wurtzite BeS by r²SCAN => computed least direct gap 5.63 eV
AsTeI (space group C2/m, no. 12) by r2SCAN+rVV10, averaged at 300 K => mean hole mass 0.98 mₑ
Zn2BeTe3 (space group Imm2) by r²SCAN => electron effective mass 0.32 m_e
Na2PdS2 (space group Cmc21) by r²SCAN => electronic permittivity 6.08, lowest optical vibration at Γ 35 cm⁻¹, highest vibration at Γ, with the longitudinal shift 348 cm⁻¹